Calculations on InGa2As2Sb in P3m1 (+3% biaxial strain in the (0001) plane) with DFT (PBE) (remark: doubtful) yield an electronic density of states near the Fermi level (within about 0.2 eV) of 0.031 states/eV per atom.
With DFT (PBEsol), we obtain for LaVO3 in Pm-3m (remark: not the ground state) an electronic density of states near the Fermi level (within about 0.2 eV) of 0.554 states/eV per atom.